Within PBEsol, CsLi2BiBr6 [R-3] is found to have a θ<sub>D</sub> from elastic constants of 127.5 K.
Within BLYP, Ca3 In2 Mg2 [Immm, No. 71] is found to have a θ<sub>D</sub> from elastic constants of 259.9 K.
Ag2 Bi1 In4 Sb1 Te4 [C222, No. 21] was studied in LDA, where its θ<sub>D</sub> from elastic constants equals 167.8 K.
Within PBEsol, Ag7Sn3 [C2/m] is found to have a θ<sub>D</sub> from elastic constants of 173.2 K.
Within EAM (force field), Co2 Ni1 Pt12 [I4/m, No. 87] is found to have a θ<sub>D</sub> from elastic constants of 273.4 K.
Cd1 Sb2 Sn1 Sr1 [Cmc2<sub>1</sub>, No. 36] was studied in PET-OMat-S (machine-learned potential), where its θ<sub>D</sub> from elastic constants equals 174.8 K.
Within PBEsol, Al1 Co1 Rh2 [Fm-3m, No. 225] is found to have a θ<sub>D</sub> from elastic constants of 417.8 K.
La1 O3 Y1 [C2/m, No. 12] was studied in PET-MAD-S 1.6 (machine-learned potential), where its θ<sub>D</sub> from elastic constants equals 324.9 K.
Rb2Na2Cd2TeSe3 [Pm] was studied in r²SCAN, where its θ<sub>D</sub> from elastic constants equals 122.0 K.
Within PBEsol+D3(BJ), Ca3 Cl1 I2 P1 [P4/mmm, No. 123] is found to have a θ<sub>D</sub> from elastic constants of 285.4 K.
Al1 As3 In4 N2 [R3m, No. 160] was studied in PBEsol, where its θ<sub>D</sub> from elastic constants equals 267.2 K.
Within PBEsol, Ag1 Au4 Pt1 [Cmc2<sub>1</sub>, No. 36] is found to have a θ<sub>D</sub> from elastic constants of 188.7 K.
Within PBEsol, ordered In<sub>0.8</sub>Al<sub>0.2</sub>As<sub>0.2</sub>Sb<sub>0.8</sub> [Imm2, No. 44] is found to have a θ<sub>D</sub> from elastic constants of 214.7 K.
Within PBEsol, Pt2Au2Cu3 [P-1] (remark: doubtful: it relaxed to a cell whose proportions differ from the given one's by over 8%) is found to have a θ<sub>D</sub> from elastic constants of 236.3 K.
Within PBEsol, Co1 Cu1 P2 Sr2 [P-6m2, No. 187] is found to have a θ<sub>D</sub> from elastic constants of 358.4 K.
Pd3Cu3Au2 [Cmmm] was studied in EAM (force field), where its θ<sub>D</sub> from elastic constants equals 244.4 K.